According to DFT-PBE, Mg4SiGe (P4/mmm) (+1.5% uniaxial strain along [100]) has an energy relative to the unstrained cell of 1.510 meV/atom and a uniaxial stress, positive in tension of 1.508 GPa.
According to DFT-PBEsol, ordered In0.5Sc0.5N (P3m1) (-1% uniaxial strain along [1-100]) has an energy relative to the unstrained cell of 0.653 meV/atom and a uniaxial stress, positive in tension of -1.338 GPa.
At the DFT-PBEsol level, AgLiSe (P2_1) (+0.5% biaxial strain in the (001) plane) shows an energy relative to the unstrained cell of 0.139 meV/atom and a mean in-plane stress, positive in tension of 0.313 GPa.
At the GFN1-xTB (tight binding) level, ordered AlP0.25As0.75 (Pmm2) (-0.8% biaxial strain in the (001) plane) shows an energy relative to the unstrained cell of 0.737 meV/atom and a mean in-plane stress, positive in tension of -0.703 GPa.
At the DFT-PBEsol level, cubic perovskite caesium tin iodide (-1.6% biaxial strain in the (111) plane) (remark: doubtful) shows an energy relative to the unstrained cell of 1.543 meV/atom.
At the DFT-PBEsol level, B2AsSb (R3m) (+1% uniaxial strain along [0001]) shows an energy relative to the unstrained cell of 1.301 meV/atom and a uniaxial stress, positive in tension of 2.790 GPa.
At the DFT-PBE level, ordered Ge0.25Si0.75 (P3m1) (+3% biaxial strain in the (0001) plane) shows an energy relative to the unstrained cell of 22.87 meV/atom and a mean in-plane stress, positive in tension of 5.444 GPa.
At the PET-OMat-S (machine-learned potential) level, cobaltous fluoride (P4_2/mnm) (-4.5% biaxial strain in the (001) plane, other dimensions held) shows an energy relative to the unstrained cell of 35.40 meV/atom and a mean in-plane stress, positive in tension of -11.54 GPa.
At the PET-OMat-S (machine-learned potential) level, sodium iron arsenide (P4/nmm) (-1% biaxial strain in the (001) plane) shows an energy relative to the unstrained cell of 0.858 meV/atom and a mean in-plane stress, positive in tension of -0.767 GPa.
According to SevenNet-l3i5 (machine-learned potential), BaTiO3 (Amm2) (+0.5% biaxial strain in the (001) plane) has an energy relative to the unstrained cell of 0.608 meV/atom and a mean in-plane stress, positive in tension of 1.422 GPa.
At the PET-OMat-S (machine-learned potential) level, a 2D form of NbTaPdSe6 (+4.8% biaxial strain in its plane) shows an energy relative to the unstrained cell of 42.46 meV/atom and a mean in-plane stress, positive in tension of 3.651 N/m.
According to PET-MAD-S 1.6+D3(BJ) (machine-learned potential), Mg2GeO4 (P-3m1) (-1.6% uniaxial strain along [11-20]) has an energy relative to the unstrained cell of 1.444 meV/atom and a uniaxial stress, positive in tension of -2.692 GPa.
At the SevenNet-0 (machine-learned potential) level, TiBaTe2H2 (Pmm2) (+2.25% biaxial strain in the (100) plane) shows an energy relative to the unstrained cell of 6.184 meV/atom and a mean in-plane stress, positive in tension of 2.068 GPa.
According to DFT-r2SCAN, ordered BaZr0.5Ti0.5O3 (P4/mmm) (-2% biaxial strain in the (110) plane) has an energy relative to the unstrained cell of 13.57 meV/atom and a mean in-plane stress, positive in tension of -7.875 GPa.
According to SevenNet-0+D3(BJ) (machine-learned potential), MgSn5O6 (P4mm) (+0.8% biaxial strain in the (001) plane) has an energy relative to the unstrained cell of 1.020 meV/atom and a mean in-plane stress, positive in tension of 1.156 GPa.
At the DFT-PBEsol level, MoW2ZrN4 (P2/m) (+0.8% uniaxial strain along [100]) shows an energy relative to the unstrained cell of 0.811 meV/atom and a uniaxial stress, positive in tension of 3.316 GPa.
At the DFT-PBEsol level, Cd6S3Se2Te (Cm) (+0.8% uniaxial strain along [010]) shows an energy relative to the unstrained cell of 0.195 meV/atom and a uniaxial stress, positive in tension of 0.361 GPa.
According to DFT (LDA), Zn2MgO3 (Imm2) (-0.8% biaxial strain in the (001) plane) has an energy relative to the unstrained cell of 0.432 meV/atom and a mean in-plane stress, positive in tension of -0.758 GPa.
According to SevenNet-l3i5 (machine-learned potential), ThNi2Ge2 (I4/mmm) (+1.5% biaxial strain in the (001) plane, other dimensions held) has an energy relative to the unstrained cell of 7.093 meV/atom and a mean in-plane stress, positive in tension of 4.292 GPa.
At the DFT-PBE level, SnPb7S4Se4 (Cmmm) (-1% biaxial strain in the (100) plane) shows an energy relative to the unstrained cell of 1.766 meV/atom and a mean in-plane stress, positive in tension of -1.014 GPa.
According to DFT-PBE, ordered In0.5Ga1.5O3 (Cm) (+0.5% biaxial strain in the (001) plane) has an energy relative to the unstrained cell of 0.413 meV/atom and a mean in-plane stress, positive in tension of 1.392 GPa.
According to DFT-PBEsol, InAgRb2Br6 (Fm-3m) (-1.2% biaxial strain in the (001) plane) has an energy relative to the unstrained cell of 1.605 meV/atom and a mean in-plane stress, positive in tension of -0.690 GPa.
At the PET-OMat-S (machine-learned potential) level, Li2NiAlO4 (C2/m) (+3% biaxial strain in the (001) plane) shows an energy relative to the unstrained cell of 10.98 meV/atom and a mean in-plane stress, positive in tension of 6.450 GPa.
At the DFT (LDA) level, ZnMg2O3 (P-3m1) (+0.8% uniaxial strain along [1-100]) shows an energy relative to the unstrained cell of 0.510 meV/atom and a uniaxial stress, positive in tension of 2.177 GPa.